DFT results

Y2AuIn (space group P4/mmm); DFT-PBEsol; ab-plane ρ × λ 18.23 10⁻¹⁶ Ω m²; (ρλ)_c 12.71 10⁻¹⁶ Ω m²; VRH Poisson's ratio 0.313; polycrystalline P-wave velocity 3.770 km/s; aggregate shear-wave velocity VS 1.968 km/s; Debye temperature (elastic) 227.2 K
RhCu2Zn3 (space group P4/mmm); DFT-PBEsol; ab-plane ρ × λ 9.682 10⁻¹⁶ Ω m²; (ρλ)_c 10.37 10⁻¹⁶ Ω m²; VRH Poisson's ratio 0.348; polycrystalline P-wave velocity 4.855 km/s; aggregate shear-wave velocity VS 2.345 km/s; Debye temperature (elastic) 337.1 K
InHfZn (space group I4mm); DFT-r2SCAN; ab-plane ρ × λ 10.30 10⁻¹⁶ Ω m²; (ρλ)_c 28.76 10⁻¹⁶ Ω m²
CdZrZn2 (space group P4/mmm), on the lattice of MgZrZn2; DFT-r2SCAN; ab-plane ρ × λ 12.28 10⁻¹⁶ Ω m²; (ρλ)_c 13.34 10⁻¹⁶ Ω m²
Au2PdSn (space group R3m), in the unit cell of Au2CuSn; DFT-r2SCAN; ab-plane ρ × λ 10.14 10⁻¹⁶ Ω m²; (ρλ)_c 9.828 10⁻¹⁶ Ω m²
HfPdNi (space group I4mm); DFT-r2SCAN; ab-plane ρ × λ 8.625 10⁻¹⁶ Ω m²; (ρλ)_c 18.52 10⁻¹⁶ Ω m²
TiS (space group P63/mmc); DFT-r2SCAN; ab-plane ρ × λ 14.73 10⁻¹⁶ Ω m²; (ρλ)_c 14.69 10⁻¹⁶ Ω m²
ScTi4Cu (space group P4/mmm); DFT-PBEsol; ab-plane ρ × λ 12.17 10⁻¹⁶ Ω m²; (ρλ)_c 21.21 10⁻¹⁶ Ω m²; VRH Poisson's ratio 0.306; polycrystalline P-wave velocity 5.697 km/s; aggregate shear-wave velocity VS 3.010 km/s; Debye temperature (elastic) 390.8 K
TiCoAgCu (space group P4mm), at 8 GPa; DFT-PBEsol; ab-plane ρ × λ 9.483 10⁻¹⁶ Ω m²; (ρλ)_c 25.71 10⁻¹⁶ Ω m²
CaF2-type nickel disilicide, under biaxial strain of +1.2% in the (111) plane; GAM; ab-plane ρ × λ 11.81 10⁻¹⁶ Ω m²; (ρλ)_c 12.94 10⁻¹⁶ Ω m²
Ta2NbC2Si (space group I4mm); DFT-PBEsol; ab-plane ρ × λ 19.73 10⁻¹⁶ Ω m²; (ρλ)_c 490.6 10⁻¹⁶ Ω m²; VRH Poisson's ratio 0.284; polycrystalline P-wave velocity 5.870 km/s; aggregate shear-wave velocity VS 3.224 km/s; Debye temperature (elastic) 445.8 K
SrAgNiZn (space group R3m), on the lattice of SrIrNiZn; DFT-r2SCAN; ab-plane ρ × λ 13.71 10⁻¹⁶ Ω m²; (ρλ)_c 51.76 10⁻¹⁶ Ω m²
SrCaIr2Si2 (space group P4mm); DFT-PBEsol; ab-plane ρ × λ 18.68 10⁻¹⁶ Ω m²; (ρλ)_c 11.95 10⁻¹⁶ Ω m²; VRH Poisson's ratio 0.177; polycrystalline P-wave velocity 3.869 km/s; aggregate shear-wave velocity VS 2.423 km/s; Debye temperature (elastic) 288.1 K
ordered NbW0.5Mo0.5 (space group P4/mmm); DFT-r2SCAN; ab-plane ρ × λ 7.001 10⁻¹⁶ Ω m²; (ρλ)_c 7.331 10⁻¹⁶ Ω m²
Rh2Cu (space group I4/mmm), in the unit cell of Au2Cu; DFT-r2SCAN; ab-plane ρ × λ 6.102 10⁻¹⁶ Ω m²; (ρλ)_c 9.487 10⁻¹⁶ Ω m²
TaWMoC3 (space group R3); DFT-PBEsol; ab-plane ρ × λ 10.62 10⁻¹⁶ Ω m²; (ρλ)_c 11.18 10⁻¹⁶ Ω m²; VRH Poisson's ratio 0.244; polycrystalline P-wave velocity 7.111 km/s; aggregate shear-wave velocity VS 4.139 km/s; Debye temperature (elastic) 623.0 K